DFT results

A surface Ru atom (bonded to O and 9 Ru, and to Cl of the adsorbate; 1.1 Å below the adsorbate-free surface's top heavy atom; one of 3 alike) beside the adsorbed product of the step TiCl4 → TiCl3* + Cl* on (0001) face of ruthenium with 25% of its hcp hollows filled by oxygen in a 2×2 superstructure (coverage 0.99 × 10¹⁴ cm⁻²) was studied in r2SCAN ΔSCF on r2SCAN+rVV10 geometries (remark: its lab check passed, but had no case like this; the product may have lower forms), where its BE(Ru 3d5/2) relative to the Fermi edge with single-line experimental calibration equals 280.21 eV, its Ru 3d5/2 binding energy shift relative to the substrate peak equals 0.21 eV, its initial-state contribution to the Ru 3d5/2 core-level shift relative to the substrate peak equals 0.28 eV and its final-state term of ΔEB(Ru 3d5/2) relative to the substrate peak equals -0.07 eV.